Calculated properties

crystal  system  method  remark  molecular adsorption energy, E(surface + molecule) − E(surface) − E(molecule) [eV]
amorphous Si3N4 with 4.3 NH2 and 4.3 NH per nm², carrying the product of N-H* + CoCp2 → N-Co(C5H5)* + CpH  H2 adsorbed, 1.16 nm² surface unit cell  rev-vdW-DF2//r2SCAN+rVV10  not checked against measurements; a bond of the adsorbed molecule is much longer than in the gas; includes a rearrangement of the surface; one patch of a glass that a learned potential made; the precursor's own reaction is doubtful; the reference surface relaxed to a lower form; the slab has a lower form  -0.28
amorphous MoO3 with 4.1 OH per nm² (a model of molybdenum's native oxide)  bis(ethylcyclopentadienyl)ruthenium adsorbed on a full inhibitor layer of aniline (bound by aniline + OH* → C6H6N* + H2O; 2.7 per nm²), less one molecule per cell,, 1.46 nm² cell  r2SCAN+rVV10  not checked against measurements; one patch of a glass that a learned potential made  -0.97
amorphous HfO2 at 6.7 OH·nm⁻² bearing the O-MoH(C5H5)2* species left when Cp2MoH2 reacts with O-H* and gives off H2  H2 adsorbed, 1.19 nm² surface unit cell  r2SCAN+rVV10  not checked against measurements; one patch of a glass that a learned potential made; the reference surface relaxed to a lower form  -0.12
bare Ru(0001)  bis(acetylacetonato)dioxomolybdenum adsorbed, 1.57 nm² cell  r2SCAN+rVV10  a bond of the adsorbed molecule is much longer than in the gas  -3.94
bare WC(0001) with W termination  Mo(CO)6 adsorbed, 0.88 nm² surface unit cell  r2SCAN+rVV10  not checked against measurements  -5.18
Si(100)-(2×1) with two Cl per dimer, one on each dimer atom  MoCl5 adsorbed, 1.18 nm² surface unit cell  r2SCAN+rVV10  not checked against measurements  -0.40
amorphous SiO2 with 4.1 OH per nm²  MoO2Cl2 adsorbed on a full inhibitor layer of phenol (bound by phenol + OH* → C6H5O* + H2O; 4.1 per nm²), 1.45 nm² cell  HSE06-D3(BJ)//r2SCAN+rVV10  not checked against measurements; one patch of a glass that a learned potential made; the slab has a lower form  -0.62
hydroxyl-covered wurtzite ZnO(0001) (bridging OH coverage 5.6 nm⁻²)  tricarbonyl(trimethylenemethane)ruthenium adsorbed, 1.08 nm² surface unit cell  HSE06-D3(BJ)//r2SCAN+rVV10  not checked against measurements; a lower, reacted state exists; includes a rearrangement of the surface; the polar slab has an unscreened field  -0.70